According to r²SCAN+rVV10, NaAuTe (P6<sub>3</sub>/mmc) has a formation energy of -0.6 eV/atom. According to r²SCAN, CuMgGe3N5 (P21/c) has a mean atomic volume of 12 Å^3/atom. According to r²SCAN+U, Ni<sub>3</sub>PtO<sub>5</sub> (C2/m) has a mean atomic volume of 10 Å^3/atom. At the r²SCAN+U level, MnScF<sub>7</sub> (Imma) shows a density ρ of 3.00 g/cc and a signed distance to the hull of all other phases (positive above) of 35 meV atom⁻¹. According to r²SCAN, V<sub>2</sub>RuAg (P4/nmm) (spin-unpolarized) has a mean atomic volume of 14 Å^3/atom. According to r²SCAN, LiFeAs (P4/nmm) has a density ρ of 4.84 g/cc, an atomization energy per atom of 3.53 eV/atom and a density of states at the Fermi level of 0.08 per eV per atom. At the r²SCAN level, LaYb<sub>2</sub>N<sub>3</sub> (P4mm) (remark: the magnetic order is undecided) shows a net magnetization of 0.0 μB/atom. According to r²SCAN+rVV10, Co<sub>3</sub>Ag<sub>3</sub>Sb<sub>4</sub> (Pm) has a mean atomic volume of 18 Å^3/atom. At the r²SCAN level, Mg<sub>3</sub>Mn<sub>2</sub>N<sub>4</sub> (C2/m) shows a mean atomic volume of 11 Å^3/atom. At the r²SCAN level, Pt<sub>2</sub>WO<sub>5</sub> (P1) (remark: the magnetic order is undecided) shows a max. atomic moment of 0.33 Bohr magnetons, a saturation magnetization of 0.02 T, an unsigned degree of spin polarisation at E<sub>F</sub> of 23 % and an E(lowest non-FM order) − E(FM) of 0.0 meV per magnetic atom. According to r²SCAN, Fe<sub>7</sub>Si (Pm-3) has a density ρ of 7.37 g/cc, a signed distance to the hull of all other phases (positive above) of 79 meV atom⁻¹, an atomization energy per atom of 4.71 eV/atom and a density of states at the Fermi level of 0.64 per eV per atom. In experiments on Fe7Si (phase not stated), the density is 7.49 g/cm³ (initial density of shock-wave samples). According to r²SCAN, Li8Ba4Fe4Al4As11P (Cmm2) has a density ρ of 4.57 g/cc, a signed distance to the hull of all other phases (positive above) of 12 meV atom⁻¹, an atomization energy per atom of 3.62 eV/atom and a density of states at the Fermi level of 0.02 per eV per atom.